DFT results

Task: estimate the DFT (r2SCAN) result for La3Au (P63/mmc).
Answer: mean density of states in a window of roughly ±0.2 eV centred on EF 1.102 states/eV per atom

Task: estimate the DFT-PBE result for hcp Mg (-1.6% isotropic strain within the (112̄0) plane).
Answer: mean density of states in a window of roughly ±0.2 eV centred on EF 0.379 states/eV per atom

Q: What does DFT-PBEsol give for La2Ni2I (P-6m2) (-1.5% biaxial strain in the (11-20) plane)?
A: The mean density of states in a window of roughly ±0.2 eV centred on EF is 0.935 states/eV per atom and the strain energy per atom is 2.510 meV/atom.

Task: estimate the DFT-PBEsol result for Ti2Ga2SnGe (P4mm).
Answer: mean density of states in a window of roughly ±0.2 eV centred on EF 0.649 states/eV per atom